1. Ga₂O₃ in non-crystalline form, one Ne atom, at one cell's lowest site, centred 2.45 Å from the nearest atom of the undisturbed glass, closest contact Ne to O 2.57 Å, at rest: r2SCAN+rVV10 (remark: a learned potential made the glass) QTAIM charge of Ne -0.04 e, displacement of the most displaced atom of the amorphous host 0.20 Å, glass strain energy 0.05 eV
2. InGaZnO₄ in non-crystalline form, one Ne atom, at one cell's lowest site, centred 2.39 Å from the nearest atom of the undisturbed glass, closest contact Ne to Zn 2.47 Å, at rest: r2SCAN+rVV10 (remark: a learned potential made the glass) QTAIM charge of Ne -0.06 e, displacement of the most displaced atom of the amorphous host 0.19 Å, glass strain energy 0.06 eV
3. TiSi₂O₆ in non-crystalline form, one Ne atom, at one cell's lowest site, centred 3.02 Å from the nearest atom of the undisturbed glass, closest contact Ne to O 3.02 Å, at rest: r2SCAN+rVV10 (remark: a learned potential made the glass) QTAIM charge of Ne -0.02 e, displacement of the most displaced atom of the amorphous host 0.02 Å, glass strain energy 0.00 eV
4. MgAl₂O₄ in non-crystalline form, one Ne atom, at one cell's lowest site, centred 2.49 Å from the nearest atom of the undisturbed glass, closest contact Ne to Mg 2.50 Å, at rest: r2SCAN+rVV10 (remark: a learned potential made the glass) QTAIM charge of Ne -0.04 e, displacement of the most displaced atom of the amorphous host 0.04 Å, glass strain energy 0.01 eV